Relaxed structures from a DFT study of C2H5 adsorbed on Mo(110) precovered with 2.3 (EtCp) per nm²

They can include metastable forms and reference structures, such as a clean host or a free molecule. Learned potentials proposed many of the starting structures, and made any amorphous part.

A slab (C30H41Mo100), relaxed in rev-vdW-DF2 with the first 50 atoms held:
171
Lattice="13.6343 0 0 -4.5448 12.8545 0 0 0 25" pbc="T T F"
Mo 0 0 6
Mo 2.727 0 6
Mo 5.454 0 6
Mo 8.181 0 6
Mo 10.907 0 6
Mo -0.909 2.571 6
Mo 1.818 2.571 6
Mo 4.545 2.571 6
Mo 7.272 2.571 6
Mo 9.998 2.571 6
Mo -1.818 5.142 6
Mo 0.909 5.142 6
Mo 3.636 5.142 6
Mo 6.363 5.142 6
Mo 9.089 5.142 6
Mo -2.727 7.713 6
Mo 0 7.713 6
Mo 2.727 7.713 6
Mo 5.454 7.713 6
Mo 8.181 7.713 6
Mo -3.636 10.284 6
Mo -0.909 10.284 6
Mo 1.818 10.284 6
Mo 4.545 10.284 6
Mo 7.272 10.284 6
Mo 0.909 1.286 8.226
Mo 3.636 1.286 8.226
Mo 6.363 1.286 8.226
Mo 9.089 1.286 8.226
Mo 11.816 1.286 8.226
Mo 0 3.856 8.226
Mo 2.727 3.856 8.226
Mo 5.454 3.856 8.226
Mo 8.181 3.856 8.226
Mo 10.907 3.856 8.226
Mo -0.909 6.427 8.226
Mo 1.818 6.427 8.226
Mo 4.545 6.427 8.226
Mo 7.272 6.427 8.226
Mo 9.999 6.427 8.226
Mo -1.818 8.998 8.226
Mo 0.909 8.998 8.226
Mo 3.636 8.998 8.226
Mo 6.363 8.998 8.226
Mo 9.089 8.998 8.226
Mo -2.727 11.569 8.226
Mo 0 11.569 8.226
Mo 2.727 11.569 8.226
Mo 5.454 11.569 8.226
Mo 8.181 11.569 8.226
Mo 10.01 2.555 10.397
Mo 3.652 5.143 10.422
Mo 6.355 5.149 10.443
Mo 9.075 5.124 10.436
Mo 11.815 5.123 10.43
Mo 0.007 7.724 10.428
Mo 5.484 7.715 10.447
Mo 1.801 10.286 10.444
Mo 4.515 10.278 10.444
Mo 9.983 10.269 10.43
Mo 3.632 12.838 10.443
Mo 2.733 0.02 10.469
Mo 5.451 0.008 10.462
Mo 10.897 0.008 10.474
Mo -0.878 2.537 10.456
Mo 1.825 2.589 10.451
Mo 4.538 2.582 10.454
Mo 7.264 2.563 10.476
Mo 0.914 5.146 10.485
Mo -2.708 7.711 10.486
Mo 2.756 7.708 10.47
Mo 8.206 7.695 10.471
Mo -0.915 10.305 10.472
Mo 7.261 10.294 10.477
Mo -4.53 12.829 10.466
Mo 10.93 3.854 12.543
Mo 0.931 9.028 12.545
Mo 3.612 1.24 12.62
Mo 11.81 1.24 12.583
Mo 6.355 1.293 12.596
Mo 8.176 3.911 12.571
Mo 7.348 6.424 12.617
Mo 1.803 6.486 12.56
Mo -1.792 8.999 12.567
Mo 3.663 8.997 12.58
Mo 6.346 9.035 12.57
Mo 2.766 11.63 12.632
Mo 8.203 11.591 12.608
Mo 0.931 1.331 12.749
Mo 9.103 1.369 12.675
Mo -0.042 3.83 12.694
Mo 2.771 3.917 12.687
Mo 5.484 3.864 12.667
Mo 10.091 6.335 12.704
Mo 4.564 6.439 12.704
Mo 9.09 8.964 12.665
Mo -2.76 11.486 12.651
Mo 0.028 11.594 12.677
Mo -0.841 6.465 12.766
Mo 5.457 11.531 12.783
C 7.57 8.194 14.336
C 7.857 0.363 14.478
C 2.92 5.702 14.528
C 10.213 0.443 14.587
C 11.987 4.003 14.59
C 10.766 4.887 14.601
H 7.424 7.107 14.634
H 9.685 8.992 14.636
C 3.845 11.794 14.643
C -3.906 12.294 14.638
C 2.445 0.962 14.661
C -0.478 4.916 14.7
C 5.144 5.075 14.726
C 11.26 6.283 14.714
H 6.608 8.701 14.657
H 0.646 11.842 14.666
C -1.548 12.41 14.682
C 0.966 0.878 14.838
C 9.001 1.293 14.777
C 4.309 3.864 14.759
C 2.903 4.249 14.816
H 2.043 6.317 14.818
C 4.272 6.265 14.828
C -2.687 11.508 14.821
C 5.31 11.885 14.877
H 6.915 0.636 14.982
H 11.175 0.825 14.981
C -0.925 6.289 14.958
H 4.153 9.089 14.988
H 8.757 11.9 14.992
H 2.957 1.742 15.229
H 4.669 2.936 15.203
H 11.969 3.088 15.191
H 7.867 3.866 15.179
H 0.444 4.583 15.187
H 9.91 4.582 15.203
H 6.124 5.093 15.204
H 10.659 7.045 15.218
C 8.699 8.773 15.187
H -0.608 9.038 15.208
H 3.284 11.06 15.23
H -2.63 10.583 15.393
C -0.254 11.999 15.358
H 2.191 3.763 15.489
H 0.451 1.476 15.598
H 2.658 8.414 15.708
H 8.407 9.721 15.659
H 5.814 11.303 15.653
H -0.407 11.013 15.812
C 3.741 8.538 15.862
H 5.024 1.102 16.005
C 8.971 2.178 16
H 6.851 2.704 16.047
H 0.77 7.072 16.024
C 4.465 7.207 15.995
H 9.021 8.066 15.971
H 9.941 2.697 16.078
C 7.837 3.191 16.058
C -0.329 7.089 16.092
H 5.546 7.388 16.133
C -0.804 8.53 16.173
C 4.778 0.119 16.431
H -1.884 8.594 16.383
H 3.892 9.178 16.747
H 8.914 1.521 16.895
H 4.125 6.693 16.918
H 1.135 12.583 16.927
H 7.899 3.811 16.966
H -0.58 6.569 17.041
H -0.28 9.077 16.972
H 3.997 0.268 17.193

A slab (C30H41Mo100), relaxed in rev-vdW-DF2 with the first 50 atoms held:
171
Lattice="13.6343 0 0 -4.5448 12.8545 0 0 0 25" pbc="T T F"
Mo 0 0 6
Mo 2.727 0 6
Mo 5.454 0 6
Mo 8.181 0 6
Mo 10.907 0 6
Mo -0.909 2.571 6
Mo 1.818 2.571 6
Mo 4.545 2.571 6
Mo 7.272 2.571 6
Mo 9.998 2.571 6
Mo -1.818 5.142 6
Mo 0.909 5.142 6
Mo 3.636 5.142 6
Mo 6.363 5.142 6
Mo 9.089 5.142 6
Mo -2.727 7.713 6
Mo 0 7.713 6
Mo 2.727 7.713 6
Mo 5.454 7.713 6
Mo 8.181 7.713 6
Mo -3.636 10.284 6
Mo -0.909 10.284 6
Mo 1.818 10.284 6
Mo 4.545 10.284 6
Mo 7.272 10.284 6
Mo 0.909 1.286 8.226
Mo 3.636 1.286 8.226
Mo 6.363 1.286 8.226
Mo 9.089 1.286 8.226
Mo 11.816 1.286 8.226
Mo 0 3.856 8.226
Mo 2.727 3.856 8.226
Mo 5.454 3.856 8.226
Mo 8.181 3.856 8.226
Mo 10.907 3.856 8.226
Mo -0.909 6.427 8.226
Mo 1.818 6.427 8.226
Mo 4.545 6.427 8.226
Mo 7.272 6.427 8.226
Mo 9.999 6.427 8.226
Mo -1.818 8.998 8.226
Mo 0.909 8.998 8.226
Mo 3.636 8.998 8.226
Mo 6.363 8.998 8.226
Mo 9.089 8.998 8.226
Mo -2.727 11.569 8.226
Mo 0 11.569 8.226
Mo 2.727 11.569 8.226
Mo 5.454 11.569 8.226
Mo 8.181 11.569 8.226
Mo 0.009 0.004 10.416
Mo 5.474 0.017 10.448
Mo 1.83 2.545 10.443
Mo 4.537 2.57 10.445
Mo 9.991 2.581 10.432
Mo 3.641 5.116 10.439
Mo 2.732 7.701 10.449
Mo 5.456 7.708 10.401
Mo 8.171 7.692 10.443
Mo -0.91 10.284 10.422
Mo 7.251 10.273 10.44
Mo 7.271 2.59 10.46
Mo 12.716 2.589 10.463
Mo 0.907 5.137 10.466
Mo 6.374 5.146 10.483
Mo 9.109 5.137 10.458
Mo -1.817 5.17 10.465
Mo -0.009 7.71 10.467
Mo 10.892 7.72 10.461
Mo 1.794 10.289 10.457
Mo 4.516 10.291 10.459
Mo 9.988 10.297 10.47
Mo -1.799 12.834 10.469
Mo 3.649 12.851 10.461
Mo 6.364 12.853 10.482
Mo -2.743 11.55 12.547
Mo 6.336 1.237 12.601
Mo 0.939 1.313 12.551
Mo 11.9 1.293 12.552
Mo 0.023 3.851 12.56
Mo 2.773 3.888 12.644
Mo 1.818 6.408 12.593
Mo 7.297 6.396 12.591
Mo 4.547 6.529 12.633
Mo 9.99 6.495 12.605
Mo -1.847 8.971 12.568
Mo 0.93 8.954 12.551
Mo 3.587 9.029 12.569
Mo 6.348 9.049 12.575
Mo 3.67 1.234 12.671
Mo 9.12 1.307 12.666
Mo 8.207 3.836 12.707
Mo 10.896 3.847 12.698
Mo 5.479 3.865 12.732
Mo -0.901 6.417 12.707
Mo 8.978 9.003 12.68
Mo -0.04 11.503 12.706
Mo 5.463 11.53 12.714
Mo 2.705 11.586 12.706
Mo 8.216 11.618 12.717
C -2.09 7.339 14.392
C 3.251 5.439 14.502
C 6.441 0.073 14.629
C 5.215 0.949 14.632
C 10.843 2.086 14.554
C 3.887 4.059 14.64
C 5.603 5.68 14.555
H -2.089 8.448 14.626
C 7.438 9.203 14.623
C 6.257 10.142 14.622
C 4.053 0.033 14.71
H -0.327 5.965 14.692
C 4.344 6.448 14.745
H 10.499 7.022 14.673
C 8.641 10.057 14.727
C 1.4 11.532 14.712
C 6.821 11.515 14.735
C 9.507 1.484 14.778
H 11.764 1.524 14.814
C 8.605 2.641 14.808
C 5.347 4.247 14.827
C 10.798 3.52 14.87
H 6.534 6.135 14.938
C -0.042 11.519 14.921
C 8.264 11.45 14.934
C 9.386 3.866 14.96
H 3.091 0.351 15.131
H 2.318 5.629 15.059
H 3.209 9.062 15.066
H 7.606 2.57 15.242
H 3.391 3.283 15.234
H 7.381 8.289 15.225
H 9.576 9.693 15.171
H 5.396 9.879 15.243
H 2.002 10.734 15.156
H 6.258 12.314 15.22
H 7.276 0.371 15.269
H 5.227 1.833 15.273
C -1.061 6.638 15.271
H 9.339 0.634 15.447
H 11.575 4.018 15.449
H 13.386 0.551 15.649
H 5.9 3.71 15.606
H 9.251 5.947 15.582
H -1.799 10.507 15.618
H -3.507 12.21 15.648
H -0.32 9.543 15.672
H 7.794 4.998 15.831
H -0.413 7.348 15.804
H 2.139 7.883 15.846
C 8.89 4.951 15.886
C 4.268 7.374 15.937
C 3.122 8.374 15.935
C -0.722 10.555 15.855
C 9.051 12.344 15.862
H -1.525 5.949 15.993
H 5.227 7.915 16.014
H 4.201 6.748 16.852
H 3.121 8.988 16.85
C 9.293 4.671 17.343
C -0.528 10.938 17.329
C 8.772 12.036 17.34
H 10.385 4.679 17.469
H -0.952 11.933 17.535
H 0.54 10.968 17.59
H 9.012 10.987 17.575
H 7.711 12.199 17.582
H 8.927 3.685 17.668
H 8.868 5.433 18.014
H -1.024 10.214 17.993
H -4.259 12.68 17.998

A slab (C30H41Mo100), relaxed in rev-vdW-DF2 with the first 50 atoms held:
171
Lattice="13.6343 0 0 -4.5448 12.8545 0 0 0 25" pbc="T T F"
Mo 0 0 6
Mo 2.727 0 6
Mo 5.454 0 6
Mo 8.181 0 6
Mo 10.907 0 6
Mo -0.909 2.571 6
Mo 1.818 2.571 6
Mo 4.545 2.571 6
Mo 7.272 2.571 6
Mo 9.998 2.571 6
Mo -1.818 5.142 6
Mo 0.909 5.142 6
Mo 3.636 5.142 6
Mo 6.363 5.142 6
Mo 9.089 5.142 6
Mo -2.727 7.713 6
Mo 0 7.713 6
Mo 2.727 7.713 6
Mo 5.454 7.713 6
Mo 8.181 7.713 6
Mo -3.636 10.284 6
Mo -0.909 10.284 6
Mo 1.818 10.284 6
Mo 4.545 10.284 6
Mo 7.272 10.284 6
Mo 0.909 1.286 8.226
Mo 3.636 1.286 8.226
Mo 6.363 1.286 8.226
Mo 9.089 1.286 8.226
Mo 11.816 1.286 8.226
Mo 0 3.856 8.226
Mo 2.727 3.856 8.226
Mo 5.454 3.856 8.226
Mo 8.181 3.856 8.226
Mo 10.907 3.856 8.226
Mo -0.909 6.427 8.226
Mo 1.818 6.427 8.226
Mo 4.545 6.427 8.226
Mo 7.272 6.427 8.226
Mo 9.999 6.427 8.226
Mo -1.818 8.998 8.226
Mo 0.909 8.998 8.226
Mo 3.636 8.998 8.226
Mo 6.363 8.998 8.226
Mo 9.089 8.998 8.226
Mo -2.727 11.569 8.226
Mo 0 11.569 8.226
Mo 2.727 11.569 8.226
Mo 5.454 11.569 8.226
Mo 8.181 11.569 8.226
Mo 10.014 2.558 10.402
Mo 3.653 5.14 10.422
Mo 6.354 5.147 10.443
Mo 9.078 5.121 10.439
Mo 11.816 5.122 10.435
Mo 0.008 7.724 10.423
Mo 5.481 7.713 10.446
Mo 1.801 10.286 10.444
Mo 4.514 10.279 10.443
Mo 9.978 10.271 10.428
Mo 3.633 12.838 10.445
Mo 2.733 0.02 10.469
Mo 5.452 0.007 10.462
Mo 10.897 0.01 10.474
Mo -0.877 2.541 10.466
Mo 1.823 2.589 10.454
Mo 4.537 2.58 10.456
Mo 7.265 2.562 10.476
Mo 0.917 5.144 10.482
Mo -2.713 7.714 10.476
Mo 2.756 7.706 10.47
Mo 8.202 7.695 10.468
Mo -0.916 10.304 10.468
Mo 7.257 10.295 10.475
Mo -4.53 12.832 10.47
Mo 0.933 9.03 12.542
Mo 3.617 1.239 12.62
Mo 11.809 1.245 12.589
Mo 6.353 1.287 12.599
Mo 8.176 3.907 12.571
Mo 10.942 3.865 12.568
Mo 7.34 6.422 12.616
Mo 1.807 6.48 12.555
Mo -1.8 9 12.555
Mo 3.66 8.996 12.579
Mo 6.341 9.033 12.568
Mo 2.769 11.63 12.634
Mo 8.198 11.591 12.61
Mo 9.105 1.372 12.677
Mo -0.043 3.834 12.706
Mo 2.766 3.912 12.69
Mo 5.483 3.859 12.665
Mo 10.073 6.339 12.688
Mo 4.562 6.434 12.707
Mo -0.851 6.47 12.72
Mo 9.081 8.963 12.659
Mo -2.763 11.48 12.652
Mo 0.021 11.582 12.673
Mo 0.936 1.328 12.759
Mo 5.458 11.532 12.782
C 7.555 8.191 14.334
C 7.86 0.36 14.489
C 2.912 5.691 14.548
C 10.217 0.447 14.586
C 12.044 4.096 14.611
C 10.793 4.943 14.608
H 7.412 7.102 14.633
H 9.661 8.998 14.64
H 0.638 11.764 14.648
C 3.853 11.792 14.646
C -3.92 12.253 14.639
C 2.456 0.895 14.663
C -0.45 5.045 14.727
C 5.136 5.052 14.724
C 11.252 6.35 14.701
H 6.59 8.692 14.654
C -1.562 12.329 14.681
C 0.974 0.832 14.842
C 9.002 1.292 14.779
C 4.297 3.843 14.759
C 2.893 4.235 14.823
C 4.271 6.246 14.834
C -2.713 11.449 14.827
H 2.044 6.307 14.854
C -0.941 6.406 14.924
C 5.319 11.887 14.875
H 6.918 0.627 14.997
H 11.178 0.834 14.979
H 4.195 9.073 15
H 8.736 11.874 14.991
H 2.978 1.662 15.243
H 4.654 2.91 15.197
H 12.047 3.19 15.229
H 7.888 3.883 15.164
H 9.951 4.625 15.224
H 0.487 4.741 15.198
H 6.118 5.065 15.2
H 10.638 7.117 15.181
C 8.677 8.776 15.189
H 3.298 11.053 15.232
C -0.272 11.879 15.338
H -2.666 10.516 15.39
H 2.177 3.738 15.483
H 0.474 1.431 15.61
H 0.715 7.585 15.659
H -0.837 8.398 15.671
H 2.702 8.428 15.748
H 8.378 9.724 15.656
H -0.426 10.861 15.733
H 5.826 11.307 15.65
C -0.354 7.423 15.871
C 3.789 8.53 15.882
C 8.981 2.192 15.992
H 6.862 2.722 16.026
C 7.85 3.207 16.042
C 4.486 7.183 16.003
H 8.999 8.075 15.978
H 4.993 0.95 16.077
H 9.952 2.71 16.055
H 5.57 7.341 16.136
C 0.211 12.801 16.459
H 3.968 9.165 16.764
H 8.928 1.547 16.895
H 4.141 6.672 16.926
H 1.118 12.395 16.933
H 7.908 3.828 16.95
H 3.976 0.053 17.229
C -0.543 7.031 17.343
H -0.027 6.085 17.566
H -1.61 6.895 17.58
H -0.14 7.805 18.014

A slab (C30H41Mo100), relaxed in rev-vdW-DF2 with the first 50 atoms held:
171
Lattice="13.6343 0 0 -4.5448 12.8545 0 0 0 25" pbc="T T F"
Mo 0 0 6
Mo 2.727 0 6
Mo 5.454 0 6
Mo 8.181 0 6
Mo 10.907 0 6
Mo -0.909 2.571 6
Mo 1.818 2.571 6
Mo 4.545 2.571 6
Mo 7.272 2.571 6
Mo 9.998 2.571 6
Mo -1.818 5.142 6
Mo 0.909 5.142 6
Mo 3.636 5.142 6
Mo 6.363 5.142 6
Mo 9.089 5.142 6
Mo -2.727 7.713 6
Mo 0 7.713 6
Mo 2.727 7.713 6
Mo 5.454 7.713 6
Mo 8.181 7.713 6
Mo -3.636 10.284 6
Mo -0.909 10.284 6
Mo 1.818 10.284 6
Mo 4.545 10.284 6
Mo 7.272 10.284 6
Mo 0.909 1.286 8.226
Mo 3.636 1.286 8.226
Mo 6.363 1.286 8.226
Mo 9.089 1.286 8.226
Mo 11.816 1.286 8.226
Mo 0 3.856 8.226
Mo 2.727 3.856 8.226
Mo 5.454 3.856 8.226
Mo 8.181 3.856 8.226
Mo 10.907 3.856 8.226
Mo -0.909 6.427 8.226
Mo 1.818 6.427 8.226
Mo 4.545 6.427 8.226
Mo 7.272 6.427 8.226
Mo 9.999 6.427 8.226
Mo -1.818 8.998 8.226
Mo 0.909 8.998 8.226
Mo 3.636 8.998 8.226
Mo 6.363 8.998 8.226
Mo 9.089 8.998 8.226
Mo -2.727 11.569 8.226
Mo 0 11.569 8.226
Mo 2.727 11.569 8.226
Mo 5.454 11.569 8.226
Mo 8.181 11.569 8.226
Mo 10.014 2.558 10.401
Mo 3.653 5.139 10.422
Mo 6.354 5.147 10.443
Mo 9.078 5.121 10.439
Mo 11.817 5.122 10.435
Mo 0.008 7.724 10.423
Mo 5.481 7.713 10.446
Mo 1.8 10.285 10.444
Mo 4.515 10.278 10.443
Mo 9.978 10.271 10.428
Mo 3.633 12.838 10.445
Mo 2.733 0.019 10.468
Mo 5.452 0.007 10.461
Mo 10.897 0.01 10.474
Mo -0.877 2.541 10.465
Mo 1.823 2.588 10.454
Mo 4.537 2.58 10.456
Mo 7.265 2.562 10.476
Mo 0.917 5.143 10.481
Mo -2.713 7.713 10.477
Mo 2.756 7.706 10.47
Mo 8.202 7.695 10.468
Mo -0.916 10.304 10.468
Mo 7.257 10.294 10.475
Mo -4.53 12.831 10.469
Mo 0.933 9.03 12.542
Mo 3.617 1.239 12.62
Mo 11.81 1.245 12.588
Mo 6.354 1.286 12.598
Mo 8.176 3.906 12.571
Mo 10.942 3.864 12.568
Mo 7.34 6.422 12.616
Mo 1.808 6.479 12.555
Mo -1.8 8.999 12.555
Mo 3.66 8.995 12.579
Mo 6.341 9.033 12.567
Mo 2.769 11.63 12.634
Mo 8.197 11.59 12.61
Mo 9.105 1.371 12.678
Mo -0.042 3.834 12.705
Mo 2.766 3.91 12.69
Mo 5.483 3.859 12.665
Mo 10.073 6.338 12.689
Mo 4.561 6.433 12.708
Mo -0.851 6.469 12.72
Mo 9.081 8.963 12.66
Mo -2.763 11.479 12.65
Mo 0.02 11.582 12.673
Mo 0.936 1.326 12.759
Mo 5.458 11.532 12.782
C 7.554 8.19 14.334
C 7.859 0.361 14.488
C 2.913 5.691 14.548
C 10.216 0.444 14.586
C 12.044 4.092 14.61
C 10.796 4.942 14.609
H 7.411 7.102 14.633
H 9.663 8.994 14.638
H 0.639 11.758 14.645
C 3.851 11.792 14.646
C -3.918 12.253 14.639
C 2.458 0.895 14.663
C -0.447 5.04 14.723
C 5.137 5.052 14.724
C 11.257 6.348 14.704
H 6.59 8.692 14.653
C -1.56 12.329 14.68
C 0.976 0.832 14.842
C 9.003 1.292 14.779
C 4.298 3.843 14.758
C 2.894 4.235 14.823
C 4.271 6.246 14.835
C -2.712 11.448 14.824
H 2.044 6.306 14.855
C -0.935 6.401 14.923
C 5.316 11.886 14.876
H 6.918 0.63 14.997
H 11.178 0.831 14.978
H 4.198 9.073 14.997
H 8.738 11.874 14.992
H 2.981 1.662 15.242
H 4.657 2.911 15.196
H 12.047 3.187 15.228
H 7.889 3.883 15.168
H 9.954 4.625 15.227
H 0.49 4.733 15.193
H 6.119 5.065 15.199
H 10.646 7.116 15.184
C 8.678 8.774 15.188
H 3.294 11.054 15.232
C -0.271 11.878 15.336
H -2.665 10.516 15.389
H 2.179 3.739 15.485
H 0.476 1.432 15.611
H 0.719 7.6 15.63
H -0.849 8.381 15.704
H 2.702 8.431 15.746
H 8.38 9.724 15.653
H -0.425 10.861 15.734
H 5.823 11.304 15.65
C -0.34 7.413 15.871
C 3.79 8.531 15.879
C 8.983 2.191 15.992
H 6.864 2.72 16.031
C 7.852 3.205 16.045
C 4.485 7.184 16.003
H 8.999 8.074 15.978
H 4.994 0.952 16.068
H 9.955 2.71 16.053
H 5.57 7.342 16.138
C 0.217 12.802 16.453
H 3.969 9.167 16.761
H 8.932 1.545 16.894
H 4.138 6.674 16.926
H 1.128 12.399 16.921
H 7.912 3.825 16.955
H 3.986 0.053 17.227
C -0.476 6.992 17.341
H 0.066 6.052 17.53
H -1.532 6.829 17.609
H -0.066 7.761 18.014
